Calculated properties

## amorphous phase of La₂Hf₂O₇, reaction Hf-O + NH3 → Hf-NH2 + H-O of one molecule with one Hf-O bond, at one 2.03 Å bond picked for a low transition state, with the attacked Hf bonded to 6 O, and the leaving O to 1 Hf and 3 La at angles of 87°, 95° and 96° to the bond, in the product
r2SCAN+rVV10 results
remark: a learned potential made the glass; other bonds change too; the attacked bond doesn't fully break
Bader charge of the attacked Hf: 2.60 e
Bader charge of the leaving O: -1.29 e
Bader charge of the molecule's N: -1.38 e
Bader charge of the transferred H: 0.57 e